Simulation summary

Calculations on the wet-etch step in which aqueous HF2⁻ and NH4⁺ together break the Si-O bond of the SiO2 model Si(OSiH3)2(OH)-OH (3 further explicit waters, etchant at 1 mol/L, its parts already together, associative path) with LC-ωPBE-D3(BJ)/SMD//B3LYP-D4 (remark: this method missed its lab check) yield a Gibbs energy of the third transition state relative to the separated reactants (Si-O breaks, 25 °C) of 40.8 kJ/mol and a Gibbs energy of the product complex relative to the separated reactants (25 °C) of 13.3 kJ/mol.
Calculations on aqueous Si–N hydrolysis of the SiF3-NHSiH3 cluster model of SiN_x with water as the attacking species (6 further explicit waters, in pure water, associative path) with ωB97M-V/SMD//B3LYP-D4 (remark: this method missed its lab check; no saddle was found, so a constrained structure stands in for it) yield a Gibbs energy of the third transition state relative to the separated reactants (Si-N breaks, 25 °C) of -6.5 kJ/mol.
Calculations on the oxidation of the In–As bond in In(OH)2(H2O)-AsH2 (a cluster model of InAs) by aqueous H2O2 in the presence of H3O⁺ (3 further explicit waters, etchant at 1 mol/L, its parts already together, multistep oxidation) with PBE0-D3(BJ)/SMD//B3LYP-D4 (remark: this method missed its lab check; the vibrations don't confirm a saddle; includes the metal's uptake of water; the metal may hold too few waters) yield a Gibbs energy of the third transition state relative to the separated reactants (In-As breaks, 25 °C) of -292.4 kJ/mol.
With ωB97M-V/SMD//B3LYP-D4, we obtain for the aqueous cleavage of the Ge-Ge bond of Ge(OGeH3)3-GeH3 (a cluster model of germanium under its native oxide) by F⁻ (3 further explicit waters, etchant at 1 mol/L, associative path) (remark: this method missed its lab check; the vibrations don't confirm a saddle) a Gibbs energy of the third transition state relative to the separated reactants (Ge-O forms, 25 °C) of 129.5 kJ/mol.
Calculations on the HF2⁻-induced splitting of the Si–N bond of the water-solvated silicon nitride cluster Si(NH2)2(OH)-NHSiH3 (4 further explicit waters, etchant at 1 mol/L, associative path) with r2SCAN-D4/SMD//B3LYP-D4 (remark: this method missed its lab check; in ωB97M-V/SMD it lies below a neighboring minimum, so is no barrier from that side) yield a Gibbs energy of the third transition state relative to the separated reactants (H transfer, 25 °C) of 14.2 kJ/mol and a Gibbs energy of the fourth transition state relative to the separated reactants (Si-N breaks, 25 °C) of 2.0 kJ/mol.
With PBE0-D3(BJ)/SMD//B3LYP-D4, we obtain for aqueous Si–N bond breaking in Si(NHSiH3)2(OH)–NHSiH3 (model cluster for silicon nitride) by the HO2⁻ ion without breaking its O–O bond (3 further explicit waters, etchant at 1 mol/L, associative path) (remark: this method missed its lab check; in ωB97M-V/SMD it lies below a neighboring minimum, so is no barrier from that side) a Gibbs energy of the third transition state relative to the separated reactants (Si-N breaks, 25 °C) of 34.3 kJ/mol.
Calculations on the aqueous cleavage of the Si-O bond of Si(OH)2F-OSiH3 (a cluster model of SiO2) by HF (4 further explicit waters, etchant at 1 mol/L, associative path) with LC-ωPBE-D3(BJ)/SMD//B3LYP-D4 (remark: this method missed its lab check; in ωB97M-V/SMD it lies below a neighboring minimum, so is no barrier from that side) yield a Gibbs energy of the third transition state relative to the separated reactants (Si-O breaks, 25 °C) of 42.6 kJ/mol.
Calculations on the aqueous cleavage of the B-N bond of B(NH2)2-NHB(NH2)2 (a cluster model of boron nitride) by HF with H3O⁺ (3 further explicit waters, etchant at 1 mol/L, its parts already together, associative path) with PBE0-D3(BJ)/SMD//B3LYP-D4 (remark: this method missed its lab check; in ωB97M-V/SMD it lies below a neighboring minimum, so is no barrier from that side) yield a Gibbs energy of the third transition state relative to the separated reactants (H transfer, 25 °C) of -63.9 kJ/mol and a Gibbs energy of the fourth transition state relative to the separated reactants (H transfer, 25 °C) of -66.0 kJ/mol.
Calculations on Si-Ge bond breaking by HF(aq) plus H3O⁺(aq) in SiGe modeled as a SiH(OH)2-GeH3 cluster (3 further explicit waters, etchant at 1 mol/L, its parts already together, associative path) with ωB97M-V/C-PCM//B3LYP-D4 (remark: this method missed its lab check; in ωB97M-V/SMD it lies below a neighboring minimum, so is no barrier from that side) yield a Gibbs energy of the third transition state relative to the separated reactants (2 H transfers, 25 °C) of 66.7 kJ/mol.
With r2SCAN-D4/SMD//B3LYP-D4, we obtain for OH⁻-induced splitting of SiF3-N(CH3)SiH3 (SiCN model cluster) at its Si–N bond under aqueous conditions (3 further explicit waters, etchant at 1 mol/L, associative path) (remark: this method missed its lab check; in ωB97M-V/SMD it lies below a neighboring minimum, so is no barrier from that side) a Gibbs energy of the third transition state relative to the separated reactants (H transfer, 25 °C) of -36.2 kJ/mol and a Gibbs energy of the fourth transition state relative to the separated reactants (Si-N breaks, 25 °C) of -48.1 kJ/mol.
With PBE0-D3(BJ)/SMD//B3LYP-D4, we obtain for the aqueous Si(OSiH3)2(OCH3)-OSiH3 + H3PO4 reaction (Si–O cleavage, SiO2 cluster model) (3 further explicit waters, etchant at 1 mol/L, associative path) (remark: this method missed its lab check; in ωB97M-V/SMD it lies below a neighboring minimum, so is no barrier from that side) a Gibbs energy of the third transition state relative to the separated reactants (Si-O breaks, 25 °C) of 75.5 kJ/mol.
Calculations on HF2⁻-induced splitting of SiF3-OSi(OH)3 (SiO2 model cluster) at its Si–O bond under aqueous conditions (6 further explicit waters, etchant at 1 mol/L, associative path) with ωB97M-V/C-PCM//B3LYP-D4 (remark: this method missed its lab check; in ωB97M-V/SMD it lies below a neighboring minimum, so is no barrier from that side) yield a Gibbs energy of the third transition state relative to the separated reactants (H transfer, 25 °C) of -38.6 kJ/mol.